Simulation summary

Compound & Symmetry & Method & Remark & Result \\
\hline
Li2FeP2O7 & C2/c & HSE06 & - & calculated min. direct gap 4.31 eV \\
Ti3Zn2Al2 & Cmmm & r2SCAN & - & size of the Al NMR quadrupolar coupling CQ 7.75 MHz; position of the highest-frequency peak in the aluminum NQR spectrum 2.30 MHz \\
ScRu2Ga2 & P4/mbm & r2SCAN & elastically unstable & elastic modulus c11 197 GPa; elastic modulus c12 230 GPa; elastic modulus c13 98.1 GPa; elastic modulus c33 336 GPa; elastic modulus c44 89.7 GPa; elastic modulus c66 42.7 GPa \\
RbKSbF5 & Cmcm & r2SCAN+rVV10 & - & atomic volume 17.0 Å³ per atom \\